DFT results

ordered Hf0.5Zr0.5O2 [P-1], lithium-for-zirconium substitution, an ordered alloy; HSE; Li–O nearest-neighbour bond length for charge +1 1.91 Å; off-centre displacement of the Li atom at charge +1 0.80 Å; Li–O nearest-neighbour bond length for charge 0 1.91 Å; off-centre displacement of the Li atom at charge 0 0.58 Å; Li–O nearest-neighbour bond length for charge -1 1.94 Å; off-centre displacement of the Li atom at charge -1 0.35 Å